Simulation summary

When rhombohedral Ni₇Ti₆ (R3̄m, #166) is calculated with r2SCAN meta-GGA, the width of the hyperbolic energy window is 0.00 eV, the metric chroma (C*) is 4, the CIE 1976 lightness (L*) is 81, the red–green coordinate a* is 4, the yellowness (b*) is 2 and the smallest principal value of ħω_p is 1.42 eV.